We ran HSE06 on Mo3Ru3AgAl (Pmm2) and found that its density of states within about 0.2 eV of the Fermi energy is 0.648 states/eV per atom.
We ran TM on CaAuZn2Ge (I4mm) and found that its density of states within about 0.2 eV of the Fermi energy is 0.345 states/eV per atom.
When tetragonal intermetallic FeRh2In3 (#123) is calculated with vdW-DF-cx (remark: not the ground state), the density of states within about 0.2 eV of the Fermi energy is 0.707 states/eV per atom, the spin polarization around the Fermi energy is -43.84 % and the largest local magnetic moment (spin contribution) is 2.404 Bohr magnetons.
We ran rMS-RPBEl on rhombohedral indium bismuth telluride In2BiTe (#166) and found that its density of states within about 0.2 eV of the Fermi energy is 0.373 states/eV per atom and its mean carrier speed at the Fermi energy is 10.12 10⁵ m/s.